| Compound | Space group | experimental value | Theory | Remark | Result |
|---|---|---|---|---|---|
| CsSrI<sub>3</sub> (cesium strontium iodide) | #63 | - | r2SCAN | - | interband spacing to the next-higher band at the electron band edge 0.33 eV; minimum splitting between the top two valence bands near the VBM 0.00 eV; hole effective mass in the lightest direction 2.01 m0; m<sub>h</sub>* along the heaviest direction 3.51 m0; magnitude of the exchange splitting of the valence band edge 0.00 eV; energy separation to the next band at the valence band maximum 0.04 eV |
| CdS (cadmium sulfide) | #129 | CdS (P63mc): hole mass 0.8 m_e (density-of-states) | r2SCAN+rVV10 | - | interband spacing to the next-higher band at the electron band edge 0.13 eV; minimum splitting between the top two valence bands near the VBM 0.25 eV; hole effective mass in the lightest direction 1.09 m0; m<sub>h</sub>* along the heaviest direction 1.72 m0; magnitude of the exchange splitting of the valence band edge 0.00 eV; energy separation to the next band at the valence band maximum 0.34 eV |
| LuBr3 | R-3c | - | r2SCAN | - | interband spacing to the next-higher band at the electron band edge 0.18 eV; minimum splitting between the top two valence bands near the VBM 0.00 eV; hole effective mass in the lightest direction 0.64 m0; m<sub>h</sub>* along the heaviest direction 2.49 m0; magnitude of the exchange splitting of the valence band edge 0.00 eV; energy separation to the next band at the valence band maximum 0.10 eV |
| TlInF6 | R-3 | - | r2SCAN | or more | interband spacing to the next-higher band at the electron band edge 5.00 eV; smallest vertical gap to the next band up among states near the conduction band edge 5.00 eV |